Relaxed structures from a DFT study of O on C's site next to O on C's site in C (Fd-3m)

They can include metastable forms, forms that only their symmetry keeps from distorting, and reference structures, such as a clean host or a free molecule. Many lattices were held, and may come from another functional. Learned potentials proposed many of the starting structures, and made any amorphous part.

A supercell with the defect (214 C and 2 O atoms, charge -1, net moment 1 μB), relaxed in HSE06:
216
Lattice="0 0 10.6793 0 -10.6793 0 10.6793 0 0" pbc="T T T"
C 0.436 -10.24 0.439
C 4.008 -10.238 0.443
C 7.565 -10.24 0.443
C 2.211 -8.488 0.431
C 5.796 -8.475 0.446
C 9.322 -8.475 0.437
C 0.434 -6.706 0.404
C 7.56 -6.673 0.444
C 9.354 -4.898 0.439
C 0.435 -3.078 0.437
C 7.567 -3.116 0.447
C 2.226 -1.316 0.445
C 5.801 -1.319 0.446
C 9.339 -1.332 0.442
C 3.983 -6.797 0.453
C 5.766 -4.892 0.465
O 2.316 -4.461 0.535
C 4.038 -3.047 0.452
C 3.113 -9.361 1.333
C 6.683 -9.352 1.334
C 10.22 -9.356 1.329
C 1.31 -7.612 1.316
C 4.912 -7.611 1.334
C 8.452 -7.566 1.329
C 6.669 -5.783 1.337
C 10.257 -5.791 1.309
C 8.461 -4.009 1.331
C 1.368 -3.874 1.33
C 3.129 -2.18 1.348
C 6.693 -2.209 1.338
C 10.228 -2.21 1.331
C 1.331 -0.44 1.335
C 4.905 -0.436 1.338
C 8.455 -0.444 1.333
O 3.143 -6.179 1.363
C 4.911 -3.964 1.351
C 2.223 -10.238 2.228
C 5.794 -10.235 2.229
C 9.34 -10.236 2.223
C 0.432 -8.476 2.215
C 4.012 -8.484 2.232
C 7.565 -8.451 2.223
C 2.233 -6.797 2.204
C 5.777 -6.67 2.221
C 9.355 -6.672 2.212
C 0.501 -4.894 2.168
C 7.569 -4.894 2.224
C 5.812 -3.083 2.228
C 9.354 -3.116 2.217
C 0.443 -1.324 2.228
C 4.016 -1.311 2.235
C 7.577 -1.33 2.226
C 2.233 -3.048 2.257
C 4.149 -4.715 2.369
C 1.33 -9.354 3.116
C 4.902 -9.354 3.122
C 8.455 -9.341 3.112
C 3.115 -7.611 3.132
C 6.671 -7.559 3.113
C 10.238 -7.567 3.101
C 1.385 -5.787 3.059
C 4.905 -5.757 3.125
C 8.463 -5.785 3.106
C 3.131 -3.964 3.13
C 6.687 -3.998 3.119
C 10.263 -4.006 3.091
C 1.34 -2.194 3.135
C 4.905 -2.206 3.125
C 8.464 -2.226 3.114
C 3.118 -0.436 3.125
C 6.683 -0.443 3.118
C 10.231 -0.443 3.115
C 0.442 -10.237 4.006
C 4.009 -10.235 4.014
C 7.568 -10.231 4.005
C 2.226 -8.475 4.016
C 5.785 -8.451 4.005
C 9.346 -8.452 3.999
C 0.465 -6.676 3.976
C 4.001 -6.67 3.997
C 7.568 -6.672 4.002
C 2.245 -4.892 3.986
C 5.805 -4.893 4.024
C 9.361 -4.896 3.989
C 0.455 -3.111 4
C 4.009 -3.083 4.032
C 7.574 -3.114 4.006
C 2.226 -1.319 4.02
C 5.792 -1.328 4.012
C 9.348 -1.336 4.004
C 3.115 -9.352 4.903
C 6.675 -9.342 4.895
C 10.233 -9.344 4.89
C 1.339 -7.566 4.886
C 4.893 -7.559 4.891
C 8.455 -7.564 4.889
C 3.117 -5.783 4.888
C 6.683 -5.781 4.903
C 10.248 -5.785 4.877
C 1.342 -4.008 4.885
C 4.899 -3.998 4.906
C 8.464 -4.006 4.89
C 3.118 -2.209 4.913
C 6.679 -2.225 4.899
C 10.237 -2.228 4.892
C 1.335 -0.443 4.899
C 4.898 -0.443 4.903
C 8.456 -0.445 4.894
C 2.223 -10.239 5.784
C 5.786 -10.231 5.787
C 9.344 -10.235 5.782
C 0.442 -8.455 5.775
C 4.003 -8.451 5.785
C 7.563 -8.452 5.783
C 2.224 -6.673 5.779
C 5.782 -6.671 5.788
C 9.346 -6.675 5.773
C 0.45 -4.897 5.776
C 4.004 -4.893 5.789
C 7.566 -4.897 5.786
C 2.227 -3.116 5.786
C 5.787 -3.114 5.794
C 9.348 -3.117 5.782
C 0.445 -1.339 5.784
C 4.006 -1.33 5.797
C 7.566 -1.335 5.786
C 1.333 -9.353 6.66
C 4.892 -9.341 6.674
C 8.452 -9.345 6.672
C 3.109 -7.565 6.672
C 6.669 -7.564 6.675
C 10.231 -7.566 6.664
C 1.333 -5.787 6.67
C 4.887 -5.785 6.683
C 8.447 -5.784 6.667
C 3.111 -4.008 6.681
C 6.67 -4.006 6.683
C 10.233 -4.01 6.67
C 1.333 -2.231 6.675
C 4.895 -2.226 6.684
C 8.454 -2.228 6.674
C 3.114 -0.444 6.675
C 6.674 -0.445 6.675
C 10.232 -0.45 6.671
C 2.217 -8.475 7.542
C 9.329 -4.902 7.549
C 0.44 -10.238 7.555
C 4.003 -10.236 7.56
C 7.562 -10.235 7.563
C 5.779 -8.452 7.566
C 9.339 -8.455 7.559
C 0.439 -6.682 7.553
C 3.992 -6.671 7.575
C 7.553 -6.675 7.566
C 2.219 -4.898 7.573
C 5.769 -4.896 7.581
C 0.445 -3.124 7.568
C 3.998 -3.115 7.574
C 7.563 -3.117 7.568
C 2.223 -1.331 7.558
C 5.785 -1.336 7.567
C 9.342 -1.339 7.562
C 3.11 -9.356 8.44
C 10.227 -9.352 8.446
C 1.333 -7.598 8.423
C 10.212 -5.784 8.432
C 3.111 -2.21 8.447
C 1.329 -0.445 8.445
C 6.67 -9.344 8.453
C 4.882 -7.567 8.458
C 8.445 -7.566 8.451
C 3.089 -5.79 8.476
C 6.657 -5.785 8.467
C 1.333 -4.014 8.466
C 4.871 -4.006 8.483
C 8.45 -4.01 8.453
C 6.673 -2.228 8.456
C 10.232 -2.23 8.452
C 4.896 -0.442 8.451
C 8.451 -0.449 8.452
C 2.219 -10.24 9.335
C 5.786 -10.237 9.341
C 9.336 -10.238 9.339
C 0.434 -8.471 9.333
C 3.995 -8.476 9.331
C 7.555 -8.455 9.342
C 2.185 -6.705 9.333
C 9.333 -6.682 9.338
C 0.44 -4.94 9.339
C 7.556 -4.897 9.349
C 2.218 -3.077 9.334
C 9.348 -3.124 9.344
C 0.437 -1.327 9.336
C 4.009 -1.324 9.342
C 7.565 -1.339 9.344
C 5.756 -6.676 9.364
C 3.949 -4.893 9.4
C 5.781 -3.111 9.354
C 1.197 -5.954 10.096
C 1.324 -9.364 10.223
C 4.896 -9.354 10.229
C 8.441 -9.354 10.232
C 3.096 -7.612 10.21
C 6.666 -7.566 10.238
C 10.203 -7.598 10.232
C 8.45 -5.787 10.232
C 6.665 -4.008 10.241
C 10.247 -4.014 10.232
C 1.327 -2.198 10.226
C 4.915 -2.193 10.239
C 8.455 -2.231 10.232
C 3.115 -0.439 10.23
C 6.68 -0.443 10.234
C 10.225 -0.445 10.228
C 4.839 -5.787 10.284
C 3.111 -3.874 10.267
